B2GP-PLYP-D3(BJ)//ωB97X-D3(BJ) predicts that the gas-phase dissociation LiH → Li + H (remark: not checked against measurements) has a 0 K bond dissociation energy of 2.26 eV.

ωB97M-V//ωB97X-D3(BJ) predicts that the removal of one chlorine atom from an isolated SiHFCl molecule to leave SiHF (remark: not checked against measurements) has a 0 K bond dissociation energy of 3.27 eV.

ωB97M-V//ωB97X-D3(BJ) predicts that the gas-phase dissociation AlBr3(NHMe2) → AlBr3 + HNMe2 (remark: not checked against measurements) has a 0 K bond dissociation energy of 1.83 eV.

B2GP-PLYP-D3(BJ)//ωB97X-D3(BJ) gives the dissociation of gaseous CaH into Ca and H atoms (remark: not checked against measurements) a 0 K bond dissociation energy of 1.56 eV.

r2SCAN-D4//ωB97X-D3(BJ) predicts that Fe(CO)(NO)2 → Fe(CO)(NO) + NO (gas phase) (remark: not checked against measurements) has a 0 K bond dissociation energy of 2.55 eV.

CCSD(T)//ωB97X-D3(BJ) gives the removal of one iodine atom from an isolated AsI2 molecule to leave AsI (remark: not checked against measurements) a 0 K bond dissociation energy of 1.86 eV.

B2GP-PLYP-D3(BJ)//ωB97X-D3(BJ) gives the gas-phase dissociation SrF → Sr + F (remark: not checked against measurements) a 0 K bond dissociation energy of 5.48 eV.

PBE0-D3(BJ)//ωB97X-D3(BJ) predicts that HfO(OH)2 → HfO(OH) + OH (gas phase) (remark: not checked against measurements) has a 0 K bond dissociation energy of 4.96 eV.

CCSD(T)//ωB97X-D3(BJ) gives the gas-phase dissociation SiCl2(NMe2) → SiCl2 + NMe2 (remark: not checked against measurements) a 0 K bond dissociation energy of 2.28 eV.

CCSD(T)//ωB97X-D3(BJ) gives the removal of one iodine atom from an isolated SiF2I2 molecule to leave SiF2I (remark: not checked against measurements) a 0 K bond dissociation energy of 3.14 eV.

r2SCAN-D4//ωB97X-D3(BJ) gives the gas-phase dissociation ZrCl4(thf) → ZrCl3(thf) + Cl (thf: tetrahydrofuran) (remark: not checked against measurements) a 0 K bond dissociation energy of 4.80 eV.

B2GP-PLYP-D3(BJ)//ωB97X-D3(BJ) gives the gas-phase dissociation IrCp(PH3) → IrCp + PH3 (remark: not checked against measurements) a 0 K bond dissociation energy of 2.54 eV.

r2SCAN-D4//ωB97X-D3(BJ) gives the gas-phase dissociation TaF5(PH3) → TaF4(PH3) + F (remark: not checked against measurements) a 0 K bond dissociation energy of 6.27 eV.

B2GP-PLYP-D3(BJ)//ωB97X-D3(BJ) predicts that the gas-phase dissociation GaFCl → GaCl + F (remark: not checked against measurements) has a 0 K bond dissociation energy of 3.09 eV.

ωB97M-V//ωB97X-D3(BJ) predicts that the gas-phase dissociation SeCl(NCO) → Se(NCO) + Cl (remark: not checked against measurements) has a 0 K bond dissociation energy of 2.47 eV.

ωB97M-V//ωB97X-D3(BJ) predicts that the gas-phase dissociation Ru(dmbd)(CO) → Ru(CO) + dmbd (dmbd: 2,3-dimethylbutadiene) (remark: not checked against measurements) has a 0 K bond dissociation energy of 2.52 eV.

r2SCAN-D4//ωB97X-D3(BJ) predicts that the gas-phase dissociation Hf(OMe)4(OH2) → Hf(OMe)3(OH2) + OCH3 (remark: not checked against measurements) has a 0 K bond dissociation energy of 4.92 eV.

B2GP-PLYP-D3(BJ)//ωB97X-D3(BJ) gives BH3(AsH3) → BH3 + AsH3 (gas phase) (remark: not checked against measurements) a 0 K bond dissociation energy of 0.60 eV.

ωB97M-V//ωB97X-D3(BJ) predicts that the removal of one iodine atom from an isolated AsOI2 molecule to leave AsOI (remark: not checked against measurements) has a 0 K bond dissociation energy of 0.32 eV.

ωB97M-V//ωB97X-D3(BJ) predicts that the gas-phase dissociation ZnEt(OSiH3) → ZnEt + SiH3O (remark: not checked against measurements) has a 0 K bond dissociation energy of 4.60 eV.

r2SCAN-D4//ωB97X-D3(BJ) predicts that the removal of one fluorine atom from an isolated SnFCl molecule to leave SnCl (remark: not checked against measurements) has a 0 K bond dissociation energy of 5.12 eV.

CCSD(T)//ωB97X-D3(BJ) predicts that the gas-phase dissociation GaMe2(OMe) → GaMe(OMe) + CH3 (remark: not checked against measurements) has a 0 K bond dissociation energy of 3.23 eV.

r2SCAN-D4//ωB97X-D3(BJ) predicts that the gas-phase dissociation Cu(NEt2) → Cu + NEt2 (remark: not checked against measurements) has a 0 K bond dissociation energy of 2.00 eV.

PBE0-D3(BJ)//ωB97X-D3(BJ) predicts that the CH2CFCH2 + H dissociation channel of the isolated CH3CF=CH2 molecule (parent molecule: 2-fluoropropene) (remark: not checked against measurements) has a 0 K bond dissociation energy of 3.61 eV.

CCSD(T)//ωB97X-D3(BJ) gives the removal of one hydrogen atom from an isolated HO2 molecule to leave O2 (parent molecule: hydroperoxyl radical) (remark: not checked against measurements) a 0 K bond dissociation energy of 2.05 eV.

r2SCAN-D4//ωB97X-D3(BJ) gives the gas-phase dissociation RhCp(OH2) → Rh(OH2) + Cp (remark: not checked against measurements; a ground state's spin is unsure) a 0 K bond dissociation energy of 3.55 eV.

CCSD(T)//ωB97X-D3(BJ) gives the gas-phase dissociation SeO2F → SeO2 + F (remark: not checked against measurements) a 0 K bond dissociation energy of 1.68 eV.

CCSD(T)//ωB97X-D3(BJ) gives the removal of one fluorine atom from an isolated GaF3(C2H4) molecule to leave GaF2(C2H4) (remark: not checked against measurements) a 0 K bond dissociation energy of 5.39 eV.

CCSD(T)//ωB97X-D3(BJ) gives the removal of one sulfur atom from an isolated WSF2 molecule to leave WF2 (remark: not checked against measurements; a ground state's spin is unsure) a 0 K bond dissociation energy of 5.35 eV.

PBE0-D3(BJ)//ωB97X-D3(BJ) predicts that the gas-phase dissociation Mn(MeCp)(CO) → Mn(MeCp) + CO (remark: not checked against measurements) has a 0 K bond dissociation energy of 0.81 eV.

ωB97M-V//ωB97X-D3(BJ) predicts that SiO(OH) → SiO + OH (gas phase) (remark: not checked against measurements) has a 0 K bond dissociation energy of 2.48 eV.

CCSD(T)//ωB97X-D3(BJ) gives the gas-phase dissociation Si(OH)3 → Si(OH)2 + OH (remark: not checked against measurements) a 0 K bond dissociation energy of 3.39 eV.